We ran r²SCAN on NaCu(SO4)2 [C2/m] and found that its mean Bader basin volume (Na) is 8.9 Å³, its mean Bader basin volume (Cu) is 7.6 Å³, its mean Bader basin volume (S) is 3.5 Å³ and its mean Bader basin volume (O) is 14.7 Å³.
We ran r2SCAN+rVV10 on Tb<sub>6</sub>RhBr<sub>10</sub> [P-1] and found that its mean Bader basin volume (Tb) is 18.0 Å³, its mean Bader basin volume (Rh) is 33.7 Å³ and its mean Bader basin volume (Br) is 37.8 Å³.
When Sr<sub>4</sub>Fe<sub>6</sub>O<sub>13</sub> [Iba2] is calculated with r2SCAN+U, the mean Bader basin volume (Sr) is 16.0 Å³, the mean Bader basin volume (Fe) is 8.5 Å³ and the mean Bader basin volume (O) is 13.6 Å³.
When K<sub>2</sub>BiGaI<sub>6</sub> [R3] is calculated with r2SCAN+rVV10, the mean Bader basin volume (K) is 23.6 Å³, the mean Bader basin volume (Bi) is 24.7 Å³, the mean Bader basin volume (Ga) is 22.5 Å³ and the mean Bader basin volume (I) is 54.0 Å³.
We ran r²SCAN on Sr<sub>2</sub>MgGa<sub>3</sub>Sn<sub>4</sub> [P-4m2] and found that its mean Bader basin volume (Sr) is 22.1 Å³, its mean Bader basin volume (Mg) is 8.6 Å³, its mean Bader basin volume (Ga) is 23.4 Å³ and its mean Bader basin volume (Sn) is 36.3 Å³.
When Mg<sub>6</sub>ZnCoO<sub>8</sub> [P4/mmm] is calculated with r2SCAN+U, the mean Bader basin volume (Mg) is 4.5 Å³, the mean Bader basin volume (Zn) is 8.4 Å³, the mean Bader basin volume (Co) is 8.8 Å³ and the mean Bader basin volume (O) is 13.3 Å³.
When Nb<sub>3</sub>Mn<sub>2</sub>Al<sub>3</sub> [Immm] is calculated with r²SCAN, the mean Bader basin volume (Nb) is 18.1 Å³, the mean Bader basin volume (Mn) is 15.0 Å³ and the mean Bader basin volume (Al) is 14.3 Å³.
We ran r²SCAN on IrAlSi [Amm2] and found that its mean Bader basin volume (Ir) is 26.0 Å³, its mean Bader basin volume (Al) is 5.5 Å³ and its mean Bader basin volume (Si) is 11.9 Å³.
We ran r²SCAN on NaPaOS<sub>2</sub> [Cmcm] and found that its mean Bader basin volume (Na) is 9.6 Å³, its mean Bader basin volume (Pa) is 17.4 Å³, its mean Bader basin volume (O) is 16.4 Å³ and its mean Bader basin volume (S) is 28.2 Å³.
We ran r²SCAN on CoGe (cobalt monogermanide) [Pnma] and found that its mean Bader basin volume (Co) is 11.7 Å³ and its mean Bader basin volume (Ge) is 14.4 Å³.
We ran r²SCAN on Y3IrPd2Sn3 [P-62m] and found that its mean Bader basin volume (Y) is 15.6 Å³, its mean Bader basin volume (Ir) is 24.1 Å³, its mean Bader basin volume (Pd) is 26.1 Å³ and its mean Bader basin volume (Sn) is 23.6 Å³.
We ran r²SCAN on La<sub>3</sub>Rh<sub>2</sub>In<sub>3</sub> [C2/m] and found that its mean Bader basin volume (La) is 24.4 Å³, its mean Bader basin volume (Rh) is 23.3 Å³ and its mean Bader basin volume (In) is 29.8 Å³.
When AgCu₄Nd [F4̄3m] is calculated with r²SCAN, the mean Bader basin volume (Nd) is 17.7 Å³, the mean Bader basin volume (Cu) is 13.9 Å³ and the mean Bader basin volume (Ag) is 19.2 Å³.
We ran r²SCAN on La<sub>2</sub>AgIn<sub>3</sub> [Cm] and found that its mean Bader basin volume (La) is 25.5 Å³, its mean Bader basin volume (Ag) is 26.2 Å³ and its mean Bader basin volume (In) is 29.1 Å³.
When La<sub>4</sub>Ni<sub>2</sub>InB<sub>6</sub> [R-3m] is calculated with r²SCAN, the mean Bader basin volume (La) is 22.4 Å³, the mean Bader basin volume (Ni) is 13.9 Å³, the mean Bader basin volume (In) is 37.7 Å³ and the mean Bader basin volume (B) is 8.6 Å³.
We ran r²SCAN on MgHf2Rh2 [P4/mbm] and found that its mean Bader basin volume (Mg) is 7.5 Å³, its mean Bader basin volume (Hf) is 14.9 Å³ and its mean Bader basin volume (Rh) is 27.3 Å³.
We ran r²SCAN on Ca2Pd3Ga4Ge [P-4m2] and found that its mean Bader basin volume (Ca) is 14.1 Å³, its mean Bader basin volume (Pd) is 23.5 Å³, its mean Bader basin volume (Ga) is 17.4 Å³ and its mean Bader basin volume (Ge) is 21.3 Å³.
We ran r2SCAN+rVV10 on Nb5V3S20 [Cm] and found that its mean Bader basin volume (Nb) is 11.7 Å³, its mean Bader basin volume (V) is 9.3 Å³ and its mean Bader basin volume (S) is 22.5 Å³.
When CsSb(PO<sub>4</sub>)<sub>2</sub> [P-3] is calculated with r²SCAN, the mean Bader basin volume (Cs) is 37.4 Å³, the mean Bader basin volume (Sb) is 8.4 Å³, the mean Bader basin volume (P) is 2.9 Å³ and the mean Bader basin volume (O) is 16.1 Å³.
When VPd<sub>5</sub> [Cmmm] is calculated with r²SCAN, the mean Bader basin volume (V) is 9.9 Å³ and the mean Bader basin volume (Pd) is 15.6 Å³.
We ran r²SCAN on CaRuPtGe<sub>2</sub> [I-4m2] and found that its mean Bader basin volume (Ca) is 13.5 Å³, its mean Bader basin volume (Ru) is 19.3 Å³, its mean Bader basin volume (Pt) is 22.4 Å³ and its mean Bader basin volume (Ge) is 17.8 Å³.
When Ba<sub>4</sub>Ta<sub>2</sub>O<sub>9</sub> [C2/c] is calculated with r²SCAN, the mean Bader basin volume (Ba) is 24.1 Å³, the mean Bader basin volume (Ta) is 9.3 Å³ and the mean Bader basin volume (O) is 14.9 Å³.
We ran r²SCAN on LaCu<sub>4</sub>Ga [Cmmm] and found that its mean Bader basin volume (La) is 21.1 Å³, its mean Bader basin volume (Cu) is 14.7 Å³ and its mean Bader basin volume (Ga) is 16.9 Å³.
We ran r²SCAN on La<sub>2</sub>PtSn<sub>2</sub> [C2/m] and found that its mean Bader basin volume (La) is 24.3 Å³, its mean Bader basin volume (Pt) is 28.3 Å³ and its mean Bader basin volume (Sn) is 30.3 Å³.
We ran r2SCAN+rVV10 on nitromagnesite (Mg(NO<sub>3</sub>)<sub>2</sub>·6H<sub>2</sub>O) and found that its mean Bader basin volume (N) is 5.5 Å³, its mean Bader basin volume (H) is 1.9 Å³, its mean Bader basin volume (Mg) is 4.6 Å³ and its mean Bader basin volume (O) is 16.8 Å³.
We ran r²SCAN on Cr<sub>5</sub>Ir<sub>6</sub>Si [Immm] and found that its mean Bader basin volume (Cr) is 9.4 Å³, its mean Bader basin volume (Ir) is 17.8 Å³ and its mean Bader basin volume (Si) is 8.2 Å³.
We ran r2SCAN+rVV10 on C<sub>9</sub>H<sub>8</sub>N<sub>2</sub>S [P4<sub>3</sub>] and found that its mean Bader basin volume (C) is 10.5 Å³, its mean Bader basin volume (H) is 5.5 Å³, its mean Bader basin volume (N) is 15.6 Å³ and its mean Bader basin volume (S) is 25.0 Å³.
We ran r2SCAN+U on SrFe3(P2O7)2 [P21/c] and found that its mean Bader basin volume (Sr) is 17.3 Å³, its mean Bader basin volume (Fe) is 9.7 Å³, its mean Bader basin volume (P) is 2.8 Å³ and its mean Bader basin volume (O) is 14.5 Å³.
We ran r2SCAN+rVV10 on SrCaSb<sub>4</sub> [Pm] and found that its mean Bader basin volume (Sr) is 20.1 Å³, its mean Bader basin volume (Ca) is 15.0 Å³ and its mean Bader basin volume (Sb) is 36.7 Å³.
We ran r²SCAN on Ba<sub>2</sub>SrV<sub>2</sub>O<sub>8</sub> [R-3m] and found that its mean Bader basin volume (Ba) is 22.2 Å³, its mean Bader basin volume (Sr) is 17.9 Å³, its mean Bader basin volume (V) is 7.3 Å³ and its mean Bader basin volume (O) is 15.4 Å³.
When CaGdCuS<sub>3</sub> [Cmcm] is calculated with r²SCAN, the mean Bader basin volume (Ca) is 13.9 Å³, the mean Bader basin volume (Gd) is 16.1 Å³, the mean Bader basin volume (Cu) is 13.2 Å³ and the mean Bader basin volume (S) is 27.6 Å³.
When Y<sub>8</sub>CP<sub>3</sub>Se<sub>4</sub> [R-3m] is calculated with r²SCAN, the mean Bader basin volume (Y) is 15.3 Å³, the mean Bader basin volume (C) is 23.3 Å³, the mean Bader basin volume (P) is 30.0 Å³ and the mean Bader basin volume (Se) is 31.8 Å³.